{"compound": "(001) W₂Ta surface", "space_group": "Fmmm, #69", "system": "film thickness 13.5 Å", "method": "LDA", "near-Fermi-level density of states (DOS, window half-width ≈ 0.2 eV) [states/eV per atom]": 0.605}
{"compound": "PtAsBr", "space_group": "P3m1, #156", "system": "2D slab, layer count 1", "method": "PBE+D3(BJ)", "remark": "doubtful", "IP [eV]": 5.85}
{"compound": "(100) SnCuAg₂ surface", "space_group": "Pmmn, #59", "system": "film thickness 4.7 Å", "method": "PET-MAD-S 1.6 (machine-learned potential)", "surface energy γ [J/m^2]": 0.76}
{"compound": "(010) cotunnite-type calcium hydride surface", "space_group": "Pnma, #62", "system": "film thickness 7.1 Å", "method": "LDA", "IP [eV]": 4.73}
{"compound": "Al₂CS", "space_group": "R3m, #160", "system": "point defect P_C, biaxially strained by -3.6% in the ordered crystal's own (0001) plane, 1 out of 7", "method": "r²SCAN", "energy of substitution [eV]": 0.30}
{"compound": "Pb2SeTe", "space_group": "P-1", "system": "(001) surface, 7.3 Å film", "method": "PBEsol", "IP [eV]": 4.15}
{"compound": "MnCo2", "space_group": "P-3m1", "system": "(0001) surface, 11.9 Å film", "method": "WC", "remark": "doubtful", "N(EF) [states/eV per atom]": 1.603}
{"compound": "Al₂Ga₃AsSb₄", "space_group": "Cm, #8", "method": "PBEsol", "mean atomic volume [A^3/atom]": 27.6}
{"compound": "dititanium oxide (Ti₂O)", "system": "(101̄0)-cut slab, ~10 Å thick, outermost Ti replaced by Co", "method": "PBEsol+U", "calculated VBM–CBM gap [eV]": 0.00}
{"compound": "(001) TiGeSi surface", "space_group": "C2/c, #15", "system": "film thickness 8.7 Å", "method": "PBE", "avg. NN distance rNN [Å]": 2.534, "height difference between the highest and lowest nuclei in the film [Å]": 6.971, "min. internuclear distance [Å]": 2.442}
{"compound": "SnSi₃", "space_group": "R3m, #160", "method": "PBEsol", "a-axis lattice constant [Å]": 4.036, "c [Å]": 39.66}
{"compound": "(112̄0) AlScYN₃ surface", "space_group": "P3m1, #156", "system": "film thickness 6.4 Å", "method": "LDA", "IP [eV]": 3.68}
{"compound": "hafnium germanate (HfGeO₄)", "space_group": "Cmmm, #65", "method": "PBE", "a-axis lattice constant [Å]": 6.564, "lattice parameter b [Å]": 6.700, "c [Å]": 3.073, "mass density [g/cm3]": 7.743, "avg. NN distance rNN [Å]": 1.959, "mean bond length at the Ge site for 6-fold coordination [Å]": 1.955}
{"compound": "InGaBAs3", "space_group": "P3m1", "method": "PBE", "near-Fermi-level density of states (DOS, window half-width ≈ 0.4 eV) [states/eV per atom]": 0.071}
{"compound": "BaSi6N8O", "space_group": "Cm", "system": "V substituting for Si (next to 3 N and 1 O), 1 in 12", "method": "HSE06", "remark": "doubtful", "calculated max. energy gap near EF [eV]": 2.833}
{"compound": "(110) CdMgTe₂ surface", "space_group": "I4̄2d, #122", "system": "film thickness 4.6 Å", "method": "optB88-vdW", "calculated VBM–CBM gap [eV]": 2.61}